First-principles data

Q: What does r2SCAN on HSE06 geometries give for a vacancy of Zn in wurtzite ZnO in P63mc (charge -1, spin 1/2, about Cs symmetry, nucleus: Zn with 4 O at 1.92 to 2.01 Å, 2.01 Å from the atom with the most spin) (remark: the isotropic part lacks core polarization)?
A: The isotropic ⁶⁷Zn hyperfine coupling a is -17.3 MHz and the axial ⁶⁷Zn hyperfine coupling b (A∥ = a + 2b) is 2.67 MHz.

Task: estimate the harmonic transition-state theory on r2SCAN+rVV10//rev-vdW-DF2 result for the cleavage of the bond to I in SiIN(C(CH$_3$)(NCH(CH$_3$)$_2$))(CH(CH$_3$)$_2$)* yielding SiN(C(CH$_3$)(NCH(CH$_3$)$_2$))(CH(CH$_3$)$_2$)* and one I adatom on the Ni-terminated δ-Ni$_2$Si(100) slab (bulk axes b < a < c) (remark: the same calculation in rev-vdW-DF2 missed its lab check on barriers; the barrier may be too low, as DFT didn't follow the whole path).
Answer: log10 of the forward rate constant in s⁻¹ (200 °C) 12.1, log10 of the forward rate constant in s⁻¹ (300 °C) 12.1 and log10 of the forward rate constant in s⁻¹ (400 °C) 12.2

Q: What does r2SCAN+rVV10 give for the reaction Ta-O + H2O → Ta-OH + H-O of one molecule with one Ta-O bond in amorphous Ta2O5 (at one 2.06 Å bond picked for a low transition state, with the attacked Ta bonded to 5 O, and the leaving O to 2 Ta at an angle of 139° to the bond) (remark: this method missed its lab check on reaction energies; a learned potential made the glass; other bonds change too; the search is unsure in glasses with a metal; the attacked bond doesn't fully break)?
A: The free energy of reaction (each gas at 1 bar, 25 °C) is -0.05 eV, the free energy of reaction (each gas at 1 bar, 400 °C) is 0.59 eV and the free energy of reaction (each gas at 1 bar, 900 °C) is 1.39 eV.

Q: What does LDA on rescaled PBEsol geometries give for the [001] step on the (110) surface of ruthenium aluminide in Pm$\bar{3}$m, No. 221 (stepped (210) surface, 6.3 Å terraces separated by unreconstructed monolayer-high steps, edge termination favored by PBEsol at the middle of the chemical potential range, least coordinated site Al with 8 neighbors, 0.5 Al atoms per period above the bulk-plus-terrace count) (remark: the same calculation in r2SCAN+rVV10 missed its lab check; the unreconstructed terrace may be unstable against steps)?
A: The step formation energy per period (chemical potentials midway between the pure elements' limits) is -311 meV, the step formation energy per length (chemical potentials midway between the pure elements' limits) is -104.9 meV/Å, the step formation energy per period (Ru-rich, at pure Ru's chemical potential) is 3 meV and the step formation energy per period (Al-rich, at pure Al's chemical potential) is -625 meV.

Task: estimate the ωB97M-V//ωB97X-D3(BJ) result for gaseous ReO2Cl2 (name: dichlorodioxorhenium).
Answer: Re 5d share of the extra electron's orbital in the relaxed anion 65 %, Cl 3p share of the extra electron's orbital in the relaxed anion 17 %, O 2p share of the extra electron's orbital in the relaxed anion 10 %, Re 6s share of the extra electron's orbital in the relaxed anion 5 % and root-mean-square radius of the extra electron's orbital in the relaxed anion 1.6 Å

Q: What does ωB97M-V//PBE0-D3(BJ) in PySCF give for the gas-phase reaction InF → In + F (remark: not checked against measurements; spin-orbit coupling is treated only roughly)?
A: The bond dissociation enthalpy at 298 K is 517.7 kJ/mol.

Task: estimate the r2SCAN-D4/SMD//B3LYP-D4 result for the aqueous cleavage of the Si-N bond of SiF3-N(SiH3)2 (a cluster model of silicon nitride) by HCl (3 further explicit waters, etchant at 1 mol/L, its parts already together, associative path) (remark: this method missed its lab check).
Answer: Gibbs energy of the reactant complex relative to the separated reactants (25 °C) 28.0 kJ/mol, Gibbs energy of the first transition state relative to the separated reactants (Si-O forms, 25 °C) 47.6 kJ/mol, Gibbs energy of the first intermediate relative to the separated reactants (adduct, 25 °C) 38.4 kJ/mol, Gibbs energy of the second transition state relative to the separated reactants (H transfer, 25 °C) 42.4 kJ/mol, Gibbs energy of the second intermediate relative to the separated reactants (adduct, 25 °C) 40.2 kJ/mol and Gibbs energy of the third transition state relative to the separated reactants (H transfer, 25 °C) 45.2 kJ/mol

Task: estimate the r2SCAN+rVV10 result for Au_3 adsorbed on pristine β-Si$_3$N$_4$(0001) (lowest-energy 2D structure, lying flat) (remark: the surface is metastable, as it has a lower form; the flat form isn't level).
Answer: shortest Au-Au distance within the cluster 2.67 Å, shortest distance to a surface N atom 2.11 Å, net Bader charge on the cluster -0.67 e, net Hirshfeld spin moment on the cluster 0.5 μB and adhesion energy against the free cluster frozen in this shape (positive if bound) 6.65 eV

Task: estimate the r2SCAN+rVV10//rev-vdW-DF2 result for the dissociation of adsorbed HfH into adsorbed Hf and adsorbed H on Hf/N-terminated HfN(100) (remark: the same calculation in rev-vdW-DF2 missed its lab check; the program warned about an electronic state).
Answer: activation barrier from the adsorbed reactant 0.95 eV

Task: estimate the r2SCAN+rVV10 result for aniline adsorbed on Ru(0001), with a full layer of H in fcc hollows (coverage 0.99 per nm², intact).
Answer: shortest nonbonded distance from adsorbate C to surface Ru 3.58 Å and largest change in C-N bond length on adsorption -0.016 Å

Task: estimate the r2SCAN+rVV10//rev-vdW-DF2 result for the Mo(321) surface reaction H* + Al(CH$_3$)* → CH$_4$* + Al* (remark: this method puts whole depositions too far uphill).
Answer: reaction energy (each species adsorbed separately) 0.54 eV

Q: What does r2SCAN+rVV10//rev-vdW-DF2 give for CH$_3$N(CH$_3$)CH$_2$CHCH$_2$ adsorbed on the Ni/Si termination of NiSi(111) (remark: the same calculation in rev-vdW-DF2 missed its lab check on binding energies)?
A: The harmonic free energy of adsorption at 10 Pa (200 °C) is -1.11 eV, the harmonic free energy of adsorption at 10 Pa (300 °C) is -0.79 eV and the harmonic free energy of adsorption at 10 Pa (400 °C) is -0.47 eV.

Task: estimate the r2SCAN+rVV10 result for the etch step (*Ge)(*GeH)(*Si)Si(OH) + HBr(g) → (*Ge)(*GeH)SiBr(OH) + *SiH (HBr breaking the Si-Si back bond) on Si$_{0.5}$Ge$_{0.5}$(100) with each Si–Ge dimer capped by OH at Si and H at Ge, alternating sides along the row (reacting Si initially bonded to O (1.66 Å), Si (2.36 Å), Ge (2.40 Å) and Ge (2.47 Å), breaking the 2.36 Å bond, cell area 1.22 nm²) (remark: not checked against measurements; one random arrangement of the alloy; other bonds change too).
Answer: reaction energy (from the separated reactants to the product) -0.67 eV

Q: What does r2SCAN+rVV10 give for the reaction Mg-O + H2O → Mg-OH + H-O of one molecule with one Mg-O bond in amorphous MgAl2O4 (at one 2.2 Å bond picked as typical, with the attacked Mg bonded to 5 O, and the leaving O to 2 Al and 2 Mg at angles of 90°, 95° and 106° to the bond, at the transition state) (remark: a learned potential made the glass; other bonds change too)?
A: The imaginary wavenumber with the rest of the glass held still is 250 cm-1, the distance from the attacked Mg to the leaving O is 3.16 Å, the distance from the attacked Mg to the molecule's O is 2.60 Å, the distance from the molecule's O to the transferred H is 0.99 Å and the distance from the leaving O to the transferred H is 1.96 Å.

Task: estimate the RPBE on rescaled PBEsol geometries result for a free-standing 0.4 nm thick (0001) film of Co in P63/mmc (2 atomic layers).
Answer: density of states at the Fermi level 0.788 states/(eV atom)

Task: estimate the HSE06-D3(BJ) on r2SCAN+rVV10 geometries result for antiparallel bilayer HfSe$_2$ halfway between the AbC AcB and AbC BaC stackings (biaxial strain of +2%, stacking sequence read from the bottom up, capital letters denote anions) (remark: not checked against measurements; sensitive to the layer spacing, which this method didn't relax).
Answer: energy relative to AbC AcB stacking 23.29 meV per unit cell

Task: estimate the r2SCAN ΔSCF on r2SCAN+rVV10 geometries result for a C atom (in C4H10OSi; bonded to 2 H, C and Si) of the adsorbed product of the step O-H* + O-Si(nPr)(OMe)2* → (O)2Si(nPr)(OMe)* + MeOH (earlier: Si(nPr)(OMe)3 binds at O-H and loses OMe as MeOH) on non-crystalline SiO$_2$ carrying 4.1 OH per nm² of surface (surface coverage 0.69 nm⁻²) (remark: its lab check passed, but had no case like this; one small patch, and a learned potential made the glass; the surface is metastable, as it has a lower form; the product may have lower forms).
Answer: core-level C 1s binding energy (from the vacuum level of the adsorbate-free surface, calibrated to one measured line) 290.22 eV

Q: What does DFT-r2SCAN give for a substitutional C impurity at the S site (C$_\text{S}$) in molybdenite (molybdenum disulphide) in P6$_3$/mmc, No. 194 (2H stacking, cell parameters taken from experiment, defect charge -2) (remark: such values missed their lab check, which had only other elements)?
A: The initial-state Mo 3d binding-energy shift from the perfect crystal (mean over 3 atoms 2.0 Å from the defect's centre) is -1.10 eV, the initial-state S 2p binding-energy shift from the perfect crystal (one atom 2.8 Å from the defect's centre) is -1.06 eV, the initial-state S 2p binding-energy shift from the perfect crystal (mean over 6 atoms 3.2 Å from the defect's centre) is -0.88 eV, the initial-state Mo 3d binding-energy shift from the perfect crystal (mean over 3 atoms 3.8 Å from the defect's centre) is -0.74 eV and the initial-state S 2p binding-energy shift from the perfect crystal (mean over 2 atoms 4.0 Å from the defect's centre) is -0.34 eV.

Q: What does rev-vdW-DF2 give for SiH$_2$N(C(CH$_3$)(NCH$_3$))(CH$_3$)* → SiHN(C(CH$_3$)(NCH$_3$))(CH$_3$)* + H* on the Ir(111) surface (remark: this method missed its lab check; the saddle is mainly another motion than the bond's breaking)?
A: The activation barrier from the adsorbed reactant is 0.02 eV.

Q: What does r2SCAN with semicore states give for an O atom (bonded to 2 In and 1 Ga at 1.83 to 2.38 Å) in amorphous indium gallium zinc oxide with an atomic ratio of In:Ga:Zn = 5:1:3 (defect-free, melt-quenched sample 2) (remark: such values missed their lab check; a learned potential made the glass)?
A: The quadrupole coupling C_Q of ¹⁷O is 4.54 MHz.

Q: What does DFT-HSE06 give for Sr on Ti's site in rutile TiO2 in P42/mnm (remark: a further charge may be stable)?
A: The highest stable charge is 0.00 e and the lowest stable charge is -2 e.

Task: estimate the r2SCAN + a Boltzmann size-effect model result for AuCu3-type YSn$_3$ (monocrystalline with (001) top facet, current flow along [100], zero surface specularity) (remark: not checked against measurements; its bulk resistivity comes from a calculation that missed its lab check; the phonons aren't converged).
Answer: thin-film resistivity at 295 K (5 nm thick) 38.1 μΩ cm, thin-film resistivity at 295 K (10 nm thick) 32.8 μΩ cm and thin-film resistivity at 295 K (20 nm thick) 30.3 μΩ cm

Q: What does r2SCAN-D4//PBE0-D3(BJ) give for the gas-phase reaction HfCl4(SMe2) → HfCl4 + Me2S (remark: not checked against measurements)?
A: The bond dissociation enthalpy at 298 K is 71.9 kJ/mol.

Q: What does DFT-r2SCAN give for the nearest metal to an H on metal at an O vacancy holding one H (charge -1; with two electrons trapped on metals) in amorphous indium gallium zinc oxide with an atomic ratio of In:Ga:Zn = 4:1:1 (remark: such values missed their lab check, which had only other elements; a learned potential made the glass; most sites may ionize in a larger cell; some sites include a lasting rearrangement of the glass; most sites are probably less stable than at charge +1)?
A: The size of the quadrupole coupling C_Q of ¹¹⁵In (mean over 4 sites where that is In) is 230 MHz, the size of the quadrupole coupling C_Q of ¹¹⁵In (lowest of 4 sites where that is In) is 113 MHz, the size of the quadrupole coupling C_Q of ¹¹⁵In (highest of 4 sites where that is In) is 389 MHz and the scatter (1σ) of the size of the quadrupole coupling C_Q of ¹¹⁵In (over 4 sites where that is In) is 120 MHz.